DFT results

ZnAg5Sr6 [Cmmm] | r2SCAN | plasma frequency 4.71 eV | rms Fermi velocity 5.56 ×10⁵ m/s | resistivity times mean free path 13.3 ×10⁻¹⁶ Ω m² | lowest plasma frequency 4.63 eV | highest plasma frequency 4.79 eV | resistivity times mean free path along best axis 12.9 ×10⁻¹⁶ Ω m²
Ir3Zr2Si4 [Cmce] | r2SCAN | plasma frequency 2.90 eV | rms Fermi velocity 4.27 ×10⁵ m/s | resistivity times mean free path 29.3 ×10⁻¹⁶ Ω m² | lowest plasma frequency 2.31 eV | highest plasma frequency 3.69 eV | resistivity times mean free path along best axis 20.2 ×10⁻¹⁶ Ω m²
Pt6La4O19 [I23] | r2SCAN | plasma frequency 0.67 eV | rms Fermi velocity 0.83 ×10⁵ m/s | resistivity times mean free path 96.3 ×10⁻¹⁶ Ω m² | spin polarisation of current -100 %
Ga6Ni5Sc3 [Pmmn] | r2SCAN | plasma frequency 3.33 eV | rms Fermi velocity 3.33 ×10⁵ m/s | resistivity times mean free path 16.5 ×10⁻¹⁶ Ω m² | lowest plasma frequency 1.98 eV | highest plasma frequency 4.82 eV | resistivity times mean free path along best axis 8.75 ×10⁻¹⁶ Ω m²
Ni3CoSc2Si4 [P-4m2] | r2SCAN | plasma frequency 3.49 eV | rms Fermi velocity 3.86 ×10⁵ m/s | resistivity times mean free path 16.6 ×10⁻¹⁶ Ω m² | lowest plasma frequency 3.24 eV | highest plasma frequency 3.61 eV | resistivity times mean free path along best axis 15.5 ×10⁻¹⁶ Ω m²
NpPb2Na3Se6 [C2/m] | r2SCAN+rVV10 | plasma frequency 1.82 eV | rms Fermi velocity 3.20 ×10⁵ m/s | resistivity times mean free path 53.5 ×10⁻¹⁶ Ω m² | lowest plasma frequency 0.69 eV | highest plasma frequency 2.20 eV | resistivity times mean free path along best axis 37.5 ×10⁻¹⁶ Ω m²
Sn3Pt4Ca2Sb [P-4m2] | r2SCAN | plasma frequency 4.57 eV | rms Fermi velocity 6.74 ×10⁵ m/s | resistivity times mean free path 16.6 ×10⁻¹⁶ Ω m² | lowest plasma frequency 2.26 eV | highest plasma frequency 5.36 eV | resistivity times mean free path along best axis 11.9 ×10⁻¹⁶ Ω m²
HfTeS [C2/m] | r2SCAN+rVV10 | plasma frequency 1.19 eV | rms Fermi velocity 3.98 ×10⁵ m/s | resistivity times mean free path 156 ×10⁻¹⁶ Ω m² | lowest plasma frequency 0.34 eV | highest plasma frequency 1.71 eV | resistivity times mean free path along best axis 86.9 ×10⁻¹⁶ Ω m²
Ba5Sb2P [C2/c] | r2SCAN+rVV10 | plasma frequency 0.17 eV | rms Fermi velocity 1.62 ×10⁵ m/s | lowest plasma frequency 0.14 eV | highest plasma frequency 0.20 eV | spin polarisation of current -72 %
Fe2ZrGeC [Cmcm] | r2SCAN | plasma frequency 1.99 eV | rms Fermi velocity 2.68 ×10⁵ m/s | resistivity times mean free path 35.0 ×10⁻¹⁶ Ω m² | lowest plasma frequency 1.87 eV | highest plasma frequency 2.11 eV | resistivity times mean free path along best axis 30.3 ×10⁻¹⁶ Ω m²
AuAg2Ba5 [C2/c] | r2SCAN | plasma frequency 1.57 eV | rms Fermi velocity 2.20 ×10⁵ m/s | resistivity times mean free path 46.2 ×10⁻¹⁶ Ω m² | lowest plasma frequency 1.25 eV | highest plasma frequency 1.72 eV | resistivity times mean free path along best axis 38.6 ×10⁻¹⁶ Ω m²
Ga3Mo2Ti4C3 [C2/c] | r2SCAN | plasma frequency 2.73 eV | rms Fermi velocity 3.44 ×10⁵ m/s | resistivity times mean free path 24.9 ×10⁻¹⁶ Ω m² | lowest plasma frequency 1.74 eV | highest plasma frequency 3.22 eV | resistivity times mean free path along best axis 18.5 ×10⁻¹⁶ Ω m²